1. Hg2Zn5Se2Te5 (space group P1, no. 1), neutral Te_Se (next to 4 Zn), 28-atom cell: r2SCAN mean outward relaxation of the nearest neighbours around the defect 0.133 angstrom, largest displacement of a host atom 0.156 angstrom
2. Pt2PdCu3 (space group P4/mmm, no. 123), neutral Pd_Cu (next to 4 Cu and 8 Pt), 54-atom cell: r2SCAN mean outward relaxation of the nearest neighbours around the defect 0.033 angstrom, largest displacement of a host atom 0.059 angstrom
3. KBiS2 (space group P-3m1, no. 164), neutral V_K, 36-atom cell: r2SCAN mean outward relaxation of the nearest neighbours around the defect 0.041 angstrom, largest displacement of a host atom 0.095 angstrom
4. Fe3Co4 (space group R3m, no. 160), neutral V_Co (next to 4 Co and 4 Fe), 28-atom cell: PBEsol mean outward relaxation of the nearest neighbours around the defect -0.082 angstrom, largest displacement of a host atom 0.180 angstrom
5. VAgAl2 (space group P4/mmm), neutral Ag-on-V antisite, 32-atom cell: r2SCAN mean outward relaxation of the nearest neighbours around the defect 0.042 angstrom, largest displacement of a host atom 0.099 angstrom
6. Ca3Mg7Zn2 (space group C2/m, no. 12), neutral V_Mg (6-fold site), 36-atom cell: PBEsol mean outward relaxation of the nearest neighbours around the defect -0.031 angstrom, largest displacement of a host atom 0.042 angstrom
7. Nb2MoAl9 (space group C2/m), neutral Nb-on-Al antisite (site 3 of 5), 36-atom cell: r2SCAN mean outward relaxation of the nearest neighbours around the defect 0.008 angstrom, largest displacement of a host atom 0.089 angstrom
8. Re3SnS4Te4 (space group R3m, no. 160), neutral V_S (next to 2 Re), 24-atom cell: r2SCAN mean outward relaxation of the nearest neighbours around the defect 0.056 angstrom, largest displacement of a host atom 1.096 angstrom
9. Ru2IrCuAl4 (space group P4/mmm, no. 123), neutral Ir_Ru (site 1 of 2), 32-atom cell: r2SCAN mean outward relaxation of the nearest neighbours around the defect 0.024 angstrom, largest displacement of a host atom 0.025 angstrom
10. Mg3HfPd4 (space group I4/mmm), neutral Pd-on-Mg antisite (next to 4 Hf, 2 Mg and 8 Pd), 32-atom cell: r2SCAN mean outward relaxation of the nearest neighbours around the defect 0.015 angstrom, largest displacement of a host atom 0.101 angstrom
11. Ca2PtAl3 (space group R-3m, no. 166), neutral Ca_Al, 24-atom cell: r2SCAN mean outward relaxation of the nearest neighbours around the defect 0.119 angstrom, largest displacement of a host atom 0.128 angstrom
12. ZnIrF6 (space group R-3, no. 148), neutral Zn_Ir, 32-atom cell: r2SCAN mean outward relaxation of the nearest neighbours around the defect 0.086 angstrom, largest displacement of a host atom 0.189 angstrom
13. MnTe2 (space group Cmcm, no. 63), neutral Mn_Te, 24-atom cell: rVV10 mean outward relaxation of the nearest neighbours around the defect 0.461 angstrom, largest displacement of a host atom 1.381 angstrom
14. HfNb3V2N6 (space group P3m1), neutral V vacancy (site 1 of 2), 48-atom cell: r2SCAN mean outward relaxation of the nearest neighbours around the defect 0.085 angstrom, largest displacement of a host atom 0.100 angstrom
15. Zn3Al2Zr3N8 (space group Cm, no. 8), neutral Al_Zr (site 1 of 2), 32-atom cell: r2SCAN mean outward relaxation of the nearest neighbours around the defect -0.139 angstrom, largest displacement of a host atom 0.166 angstrom
16. MnNi3 (space group I4/mmm, no. 139), neutral Mn_Ni (site 2 of 2), 32-atom cell: r2SCAN (remark: not the ground state; doubtful: the run may have ended in a false, metastable or unconverged electronic or spin state) mean outward relaxation of the nearest neighbours around the defect 0.033 angstrom, largest displacement of a host atom 0.092 angstrom
17. Ca9In4N (space group P-1, no. 2), neutral V_Ca (11-fold site), 28-atom cell: r2SCAN mean outward relaxation of the nearest neighbours around the defect 0.130 angstrom, largest displacement of a host atom 0.722 angstrom
18. Lu3Pd4 (space group R-3, no. 148), neutral V_Pd (site 2 of 3), 28-atom cell: r2SCAN mean outward relaxation of the nearest neighbours around the defect -0.029 angstrom, largest displacement of a host atom 0.046 angstrom
19. RhPd2In4 (space group I4/mmm), neutral Pd-on-In antisite, 28-atom cell: r2SCAN mean outward relaxation of the nearest neighbours around the defect 0.101 angstrom, largest displacement of a host atom 0.198 angstrom
20. LiTaIrAl (space group F-43m), neutral Ta-on-Li antisite, 32-atom cell: r2SCAN mean outward relaxation of the nearest neighbours around the defect 0.045 angstrom, largest displacement of a host atom 0.052 angstrom
21. Pb8S3SeTe4 (space group R-3m, no. 166), neutral V_Te (site 1 of 2), 32-atom cell: r2SCAN mean outward relaxation of the nearest neighbours around the defect -0.152 angstrom, largest displacement of a host atom 0.152 angstrom
22. Cs2MgCdP2 (space group P-4m2, no. 115), neutral V_P, 24-atom cell: r2SCAN mean outward relaxation of the nearest neighbours around the defect -0.081 angstrom, largest displacement of a host atom 0.293 angstrom
23. YRuSi (space group P4/nmm, no. 129), neutral V_Si, 24-atom cell: r2SCAN mean outward relaxation of the nearest neighbours around the defect 0.015 angstrom, largest displacement of a host atom 0.082 angstrom
24. Ga3AlSb4 (space group Pm, no. 6), neutral V_Sb (site 2 of 4), 32-atom cell: r2SCAN mean outward relaxation of the nearest neighbours around the defect -0.302 angstrom, largest displacement of a host atom 0.865 angstrom